formula; space group; functional; energy width ΔE of the hyperbolic window [eV]; mean interband ε″ (800–2500 nm)
Ca2PdPt2; Immm; r2SCAN meta-GGA; 0.00; 27
BaIn6Sr2; P6/mmm; r2SCAN meta-GGA; 0.00; 16